Simulation summary

GeSb2Se4 (R3m) | r²SCAN (remark: doubtful: it includes the strain energy of another functional's geometry) | formation energy from the elements -0.22 eV/atom